* aluminum [Fm3̄m, cubic], atomic nitrogen adsorbed on the (111) surface, vicinal (332) face without reconstruction, 13.1 Å terraces separated by close-packed B ledges (triangular microfacets), one N per 8.5 Å of ledge, occupying an hcp hollow at the centre of the terrace and bonding to 3 terrace Al: r2SCAN+rVV10 on rescaled PBEsol geometries (remark: not checked against measurements) energy relative to its best terrace site 0.13 eV
* nickel monoaluminide [Pm3̄m, cubic], atomic chlorine adsorbed on the (110) surface, Cl at the terrace centre of unreconstructed vicinal (5 4 1̄) (terraces 10.5 Å, step line [11̄1]), one Cl every 9.9 Å of step, coordination 1 Al + 2 Ni, all of the terrace: r2SCAN+rVV10 on rescaled PBEsol geometries (remark: not checked against measurements) energy relative to its best terrace site (the lower of its 2 distinct values) 0.00 eV, energy relative to its best terrace site (the higher of its 2 distinct values) 0.04 eV
* TiN [Fm-3m], adsorbed atomic N on the (100) surface, unreconstructed, with the step along [010], on the vicinal (501) surface with terraces 10.5 Å wide, one N per 8.4 Å of step, with N in the terrace's middle, bonded to 1 N of the terrace and 1 Ti of the terrace: r2SCAN+rVV10 on rescaled PBEsol geometries (remark: not checked against measurements) energy relative to its best terrace site 0.09 eV
* W [Im-3m], adsorbed atomic H on the (110) surface, unreconstructed, with the step along [1-11], on the vicinal (5 4 -1) surface with terraces 11.6 Å wide, one H per 8.2 Å of step, with H at the step, bonded to 2 W of the step's edge: RPBE on rescaled PBEsol geometries (remark: not checked against measurements) energy relative to its best terrace site -0.26 eV